DFT results

Formula  Case  Method  Remark  Length of the breaking C-O bond in the transition state [angstrom]  Magnitude of the imaginary frequency at the transition state in the rigid-slab approximation [cm-1]  Transition-state net Bader charge of the adsorbate [e]  E$_{ZPE}$(TS) − E$_{ZPE}$(IS) [eV]
reaction CH3OH* → CH3* + OH* on Ru(0001) precovered with 1.3 dmpd per nm²  1.59 nm² cell, dmpd: 2,4-dimethylpentadienyl  rev-vdW-DF2  a structure isn't fully relaxed  2.58  139  -0.52  -0.21